DFT results

SSe₂Y₂ (space group C2/m) by HSE06 hybrid DFT => calculated direct band gap 2.702 eV
anticotunnite Li₂O, [010] axis strained uniaxially by -0.5% by HSE06 hybrid DFT => calculated direct band gap 7.559 eV